DFT results

PBE0@PBE predicts that the B1 CaSe(110) surface (8.3 Å slab) has a computed minimum direct energy gap of 3.651 eV. In experiments on bulk CaSe (NaCl structure, Fm-3m), the smallest direct gap is 4.9 eV (2 K, at X).

HSE06+D3(BJ) gives the (010) surface of In3PSb2 (space group Imm2) (13.4 Å film) a computed minimum direct energy gap of 1.045 eV.

r2SCAN+D4 predicts that a neutral Ga vacancy in In2GaAlN4 (space group Pm) (32-atom cell) (remark: doubtful) has a computed widest gap in the density of states around EF of 0.391 eV and a computed E_LUMO − E_HOMO of 0.391 eV.

GGA-PBE gives the WTiN2(10-10) surface (space group P-3m1, trigonal) (7.4 Å slab) a mean NN distance of 2.086 Å, a slab thickness between the outermost nuclei of 6.186 Å and a minimum atomic pair distance r_min of 2.008 Å.

GGA-PBEsol gives the AgAuTe(100) surface (space group Cmcm, orthorhombic) (6.6 Å slab) an electron affinity χ of 4.18 eV.

GGA-PBEsol predicts that a Zr-on-Ti substitution in cubic SrTiO3 (sublattice concentration 1/7) has a computed widest gap in the density of states around EF of 2.010 eV and a computed E_LUMO − E_HOMO of 2.010 eV. When undoped SrTiO3 (cubic perovskite, Pm-3m) is measured, the band gap is 3.3 eV (indirect, approximate).

PET-OMat-S (machine-learned potential) predicts that the (11-20) surface of Al5PAs4 (space group R3m) (4.0 Å film) has an E_surf of 0.59 J/m^2.

LDA gives Fe3CoPtNi (space group P3m1, trigonal) a lattice parameter a of 3.974 Å, a length of lattice vector c of 4.960 Å, a ρ of 11.76 g/cm³, a mean NN distance of 2.369 Å and a minimum atomic pair distance r_min of 2.315 Å.

GGA-PBE predicts that the (0001) facet of akimotoite (MgSiO3) (18.3 Å slab) has an electron affinity χ of 1.05 eV.

LDA predicts that the HfZrO4(010) surface (space group P2_1/c, monoclinic) (9.7 Å slab) has an ionisation energy of 7.76 eV.

GGA-PBEsol gives a Ge-on-In substitution (next to 2 As and 2 P) in In2Ga4PAs5 (space group Pm, monoclinic) (sublattice concentration 1/4) a computed E_LUMO − E_HOMO of 0.000 eV.

HSE gives a sheet of As2Sb2SeTe5 (space group Pm) (1 layer) (remark: doubtful) an electron affinity χ of 3.98 eV.